Calculated properties

- ordered NbAs<sub>0.5</sub>P<sub>0.5</sub> in Imm2, no. 44, (0 1 0) facet, 6.9-Å-thick slab: DFT-PBE D(E) averaged from about 0.2 eV below to about 0.2 eV above E<sub>F</sub> 0.601 states/eV per atom
- intermetallic TiAg in P4/nmm, no. 129, (1 0 0) facet, 7.1-Å-thick slab: DFT-r2SCAN D(E) averaged from about 0.2 eV below to about 0.2 eV above E<sub>F</sub> 0.807 states/eV per atom
- hafnium nitride (Hf<sub>4</sub>N<sub>3</sub>) in I4/mmm, no. 139, (1 0 0) facet, 11.2-Å-thick slab: r²SCAN+D3(BJ) D(E) averaged from about 0.2 eV below to about 0.2 eV above E<sub>F</sub> 0.417 states/eV per atom
- MoReS3Se in Pmn21, sheet, 1 layer: DFT (LDA) D(E) averaged from about 0.2 eV below to about 0.2 eV above E<sub>F</sub> 0.511 states/eV per atom
- vanadium niobium carbide (VNbC<sub>2</sub>) in P4/mmm, no. 123, (1 1 0) facet, 8.7-Å-thick slab: DFT-PBE D(E) averaged from about 0.2 eV below to about 0.2 eV above E<sub>F</sub> 0.563 states/eV per atom
- vanadium oxide (VO<sub>2</sub>), (100)-cut slab, thickness ~9 Å, Se replacing the outermost O atoms: DFT-r2SCAN D(E) averaged from about 0.2 eV below to about 0.2 eV above E<sub>F</sub> 0.314 states/eV per atom, DOS spin polarization near E<sub>F</sub> 80.31 %, maximum atom-resolved spin moment 1.170 μB
- Nb<sub>2</sub>CO in R-3m, no. 166, (10-10) facet, 3.7-Å-thick slab: DFT-PBE D(E) averaged from about 0.2 eV below to about 0.2 eV above E<sub>F</sub> 0.448 states/eV per atom
- L12 MnPt<sub>3</sub> in Pm-3m, no. 221, (1 1 1) facet, 8.9-Å-thick slab: DFT-PBE (remark: doubtful) D(E) averaged from about 0.2 eV below to about 0.2 eV above E<sub>F</sub> 0.959 states/eV per atom, DOS spin polarization near E<sub>F</sub> 1.60 %